Q: What does PET-OMAD-S (machine-learned potential) give for Cs₂TiCl₃Br₃ (space group R3m)?
A: The volume is 32 Å³/atom.

Q: What does r²SCAN give for TiWSi₄ (space group Amm2) (-3.6% [001] uniaxial strain)?
A: The volume is 14 Å³/atom.

Q: What does revPBE give for VFeC (space group P3m1) (+0.8% uniaxial strain along [0001])?
A: The volume is 10 Å³/atom.

Q: What does r²SCAN give for ordered Sc₀.₅Ga₀.₅N (space group P3m1)?
A: The volume is 13 Å³/atom.

Q: What does PBEsol give for ordered Hf₀.₅Zr₀.₅O₂ (space group P2₁/c) ((001) plane strained biaxially by -3%)?
A: The volume is 12 Å³/atom.

Q: What does SevenNet-l3i5 (machine-learned potential) give for Sr2HfZrO6 (space group P4/mmm)?
A: The volume is 14 Å³/atom.

Q: What does MACE-MPA-0 (machine-learned potential) give for Mn₃Ru₃In₂C₂ (space group Pmmm) (remark: not the ground state)?
A: The volume is 13 Å³/atom.

Q: What does r²SCAN give for SrCaPbTiO₆ (space group I4̄)?
A: The volume is 13 Å³/atom.